First-principles data

Task: estimate the r²SCAN result for Rh interstitial in a-Ta3N5 (charge q = +1, average of all cells) (remark: a learned potential made the glass).
Answer: Bader charge of Rh at the migration saddle point 0.39 e, total spin moment at the transition state (TS) of the hop 0.0 Bohr magnetons, d_min(Rh–X), X = any atom, migration saddle point 1.94 Å and elastic strain energy of the glass network at the migration transition state 1.88 eV

Q: What does r²SCAN give for substitutional rhodium (Rh_Cu) in copper (space group Fm-3m)?
A: The QTAIM atomic charge q(Rh) is -0.41 e, the atomic magnetic moment of rhodium is 0 Bohr magnetons, the trace of the relaxation volume tensor is 3.1 Å³ and the nearest Rh–Cu separation is 2.56 Å.

Task: estimate the r²SCAN result for Rh interstitial in a-Ge2As3Se5 (charge q = +1, average of all cells) (remark: a learned potential made the glass).
Answer: Bader charge of Rh at the migration saddle point 0.01 e, total spin moment at the transition state (TS) of the hop 0.0 Bohr magnetons, d_min(Rh–X), X = any atom, migration saddle point 2.36 Å and elastic strain energy of the glass network at the migration transition state 1.63 eV